Simulation summary

With r²SCAN, we obtain for La on Zr's site next to Y on Zr's site in monoclinic ZrO2 [P21/c] (charge 0) a Bader charge of one Zr atom 4.7 Å from the defect center of 2.63 e, a Bader charge on a single O atom at 5.1 Å from the defect centre, the lower of 2 distinct values there of -1.35 e and a partial charge q from Bader analysis of one O atom 5.1 Å away from the defect center, the higher in signed value of 2 types there of -1.29 e.